compound; space group; case; theory; remark; work function [eV]
Y3NiZn2Al3; P-62m; (10-10) surface, 12.0 Å film; PBEsol; -; 3.09
CoCu3Sn6; P21/c; (001) surface, 4.6 Å film; r²SCAN+rVV10; -; 4.44
tetragonal HfRuNiSi2; I-4m2, #119; (100) surface, 3.8-Å-thick slab; r2SCAN; -; 4.39
orthorhombic Cu2GeSeTe2; Imm2, #44; (010) surface, 12.3-Å-thick slab; PBEsol; -; 4.76
tetragonal Sc6C2Bi3; I4/mmm, #139; (101) surface, 8.7-Å-thick slab; HSE06; -; 3.05
orthorhombic IrIn3; Pnma, #62; (010) surface, 12.5-Å-thick slab; r2SCAN; -; 3.98
Pb3SSe2; C2/c; (010) surface, 6.4 Å film; HSE06; doubtful; 4.42
tetragonal Ti2WB2; P4/mbm, #127; (100) surface, 12.0-Å-thick slab; LDA; -; 4.12
D03 Ta3W; Fm-3m; (110) surface, 9.2 Å film; HSE12; -; 4.96
orthorhombic NiS2 (nickel disulfide); Pnnm, #58; (100) surface, 13.6-Å-thick slab; HSE06; -; 5.26
Rh2Al3; P-3m1; (10-10) surface, 10.8 Å film; r2SCAN; -; 4.45
hexagonal CeSn; P6_3/mmc, #194; (10-10) surface, 15.1-Å-thick slab; BEEF-vdW; -; 4.37
AlGeTe3; -; 2D slab; r2SCAN; -; 5.27
rhombohedral NbMo6; R-3m, #166; (0001) surface, 12.7-Å-thick slab; LDA; -; 3.82
orthorhombic Ca3Ir2Zn3; Cmcm, #63; (001) surface, 14.8-Å-thick slab; HSE06; -; 3.75
Ag4CuIn; Amm2; (010) surface, 5.9 Å film; PBEsol; doubtful; 4.30
tetragonal Ti5Ni3; P4/mmm, #123; (110) surface, 10.5-Å-thick slab; LDA; -; 3.89
orthorhombic Pd6Au5Al; Immm, #71; (001) surface, 12.4-Å-thick slab; r2SCAN; -; 5.18
MgYAl; -; (10-10) film, about 9 Å thick, with Lu for the outermost Y; PBEsol; -; 3.78
triclinic Pd13Si2; P-1, #2; (010) surface, 12.0-Å-thick slab; r2SCAN; -; 4.71
Pd8In; I4/mmm; (110) surface, 11.8 Å film; HSE06; -; 4.97
orthorhombic ScZrGa4; Imm2, #44; (010) surface, 9.8-Å-thick slab; rev-vdW-DF2; -; 4.50
tetragonal LaPtAuSi2; P4/nmm, #129; (100) surface, 8.6-Å-thick slab; HSE06; -; 4.18
orthorhombic VTiSi4; F222, #22; (110) surface, 4.0-Å-thick slab; r2SCAN; -; 3.92